First-principles data

IrCo [R3̄m] (+1.6% [112̄0] uniaxial strain) was studied in DFT (LDA) (remark: not the ground state), where its density of states within about 0.2 eV of the Fermi level equals 1.496 states/eV per atom, its mean Fermi velocity equals 3.776 10⁵ m/s, its spin polarisation near the Fermi level equals -5.81 %, its largest spin moment on one atom equals 1.301 μB, its energy relative to the unstrained cell equals 4.721 meV/atom and its uniaxial stress, positive in tension equals 7.709 GPa.
Within DFT-PBEsol, CoCu₃ [Cmmm] ((001) in-plane biaxial strain of +3%, no out-of-plane cell relaxation) is found to have a mean distance to the nearest neighbour of 2.446 Å, a shortest distance from Cu to its first shell of neighbours of 2.446 Å and a longest distance from Cu to its first shell of neighbours of 2.596 Å.
Within DFT-PBE, Al₇P₂As₅ [R3m] is found to have a bulk modulus of 71 GPa.
Within MACE-MPA-0 (machine-learned potential), Co2NiSi6 [P-3m1] is found to have a formation energy of -0.46 eV/atom.
InGa₂AlO₆ [R3] (R3 site ordering, fraction of unlike pairs = 23%) was studied in PBE0@PBE, where its calculated band gap equals 5.02 eV.
Mo2Fe [Fmmm] was studied in DFT-PBE, where its lattice constant a equals 3.147 Å, its lattice constant b equals 4.274 Å, its lattice constant c equals 12.87 Å, its density equals 9.508 g/cm³, its mean distance to the nearest neighbour equals 2.604 Å and its shortest distance from Fe to its first shell of neighbours equals 2.604 Å.
Within DFT-PBEsol, ScInO₃ [R3c] (under biaxial strain of -0.75% in the (101̄0) plane) is found to have an energy relative to the unstrained cell of 1.234 meV/atom and a mean in-plane stress, positive in tension of -1.900 GPa.
Within vdW-DF, HfSnS2Se2 [Pm] (+2.4% biaxial strain in the (100) plane, other dimensions held) is found to have an energy relative to the unstrained cell of 7.274 meV/atom and a mean in-plane stress, positive in tension of 1.618 GPa.
Ga₃SbAs₂ [P3m1] was studied in PBEsol+D3(BJ), where its bulk modulus equals 65 GPa.
Within DFT-PBEsol, BaLaFe2O6 [Fm-3m] is found to have a volume of 11.4 Å³/atom.
Within DFT-r2SCAN, calcium-ferrite-type CaCo₂O₄ (+1% [100] uniaxial strain) is found to have an electron effective mass of 1.92 m_e.
K₂InAs [P6₃/mmc] was studied in LAK, where its density of states within about 0.2 eV of the Fermi level equals 0.391 states/eV per atom.
Within r2SCAN+D3(BJ), InGa₃P₂Sb₂ [Pm] is found to have a density of states within about 0.2 eV of the Fermi level of 0.030 states/eV per atom.
PbSb₂Te₄ [I4̄m2] was studied in MACE-MPA-0 (machine-learned potential) (remark: without LO-TO splitting), where its highest zone-center phonon equals 109 cm-1.
Within SevenNet-l3i5+D3(BJ) (machine-learned potential), GaAl₂B₃N₆ [Cm] (uniaxial [010] strain of +1.5%, laterally clamped) is found to have an energy relative to the unstrained cell of 3.215 meV/atom and a uniaxial stress, positive in tension of 7.619 GPa.
Within PBE0@PBE, SiGe [R3̄m] (under biaxial strain of -1% in the (112̄0) plane) is found to have a calculated band gap of 1.44 eV. In the lab, Si0.5Ge0.5 (alloy, amorphous) shows an optical gap of 1.43 eV (film, hydrogenated a-Si,Ge:H, about 50 at.% Ge, magnetron sputtered, Tauc plot).